According to HSE06, a sheet of Pd3SeS5 (remark: doubtful) has an electron affinity χ of 5.00 eV. At the PBEsol+D3(BJ) level, the (11-20) surface of K4SeTe (R-3m) (5.6 Å film) shows an electron affinity χ of 1.70 eV. In the lab, GaN (P63mc) shows an electron affinity of 4.1 eV (n-type). According to PBE, the zincblende gallium(III) nitride(110) surface (11.1 Å thick film) has an electron affinity χ of 4.15 eV. According to rev-vdW-DF2, a neutral selenium monovacancy (site 2 of 4) in a sheet of BiSb3Se4Te2 (periodic cell with 20 atoms) has an electron affinity χ of 4.74 eV.